formula, space group, case, method, remark, result
ordered Ga0.4Al0.6As0.6Sb0.4, I-4m2, -, PBEsol, -, volume per atom 25 Å3/atom
Nb4Cu3, Cmmm, -, optPBE-vdW, -, density of states within about 0.4 eV of the Fermi energy 0.916 states/eV per atom
BaPbCa2Te4, P4/mmm, -, HSE06, -, "E_mix (ref. BaCaTe2 and PbCaTe2, both P4/mmm) 16.32 meV atom⁻¹"
Mg3Ga, Pmmn, "neutral gallium vacancy (VGa), 32-atom supercell, Ga-rich conditions", MACE-MPA-0 (machine-learned potential), -, energy of formation 1.2 eV
CaPdAu, C2/m, "copper at the gold position (CuAu), sublattice concentration 1/12", r2SCAN, -, density of states within about 0.4 eV of the Fermi energy 0.336 states/eV per atom
ordered GaP0.25As0.75, P3m1, "neutral phosphorus-on-gallium antisite (PGa) (site 7 of 8), 48-atom supercell, referenced to the pure elements", r2SCAN+D3(BJ), doubtful: it includes the strain energy of another functional's geometry, energy of formation 2.8 eV
Ag2CuSn, Pm, "Au substituting for Cu (next to 6 Ag, 2 Cu and 4 Sn), 25% Au", r2SCAN+D3(BJ), doubtful, density of states within about 0.4 eV of the Fermi energy 0.245 states/eV per atom
Nb2Si, I4/mcm, "(100) facet, 9.2 Å thick layer", r2SCAN+SOC, -, work function 3.5 eV
Mg6AuZn, I4/mmm, "(100) facet, 4.6 Å thick layer", PBEsol, -, density of states within about 0.2 eV of the Fermi energy 0.400 states/eV per atom
InGaNAs, P3m1, "(11-20) facet, 7.5 Å thick layer", r2SCAN, -, calculated bandgap energy 0.8 eV
Ta2MoN3, Pmc2_1, "neutral nitrogen vacancy (VN) (next to 5 Ta), periodic cell with 24 atoms", r2SCAN, -, density of states within about 0.4 eV of the Fermi energy 0.491 states/eV per atom
Y2Ni4Ga3Si, P-4m2, -, r2SCAN, -, density of states within about 0.4 eV of the Fermi energy 0.591 states/eV per atom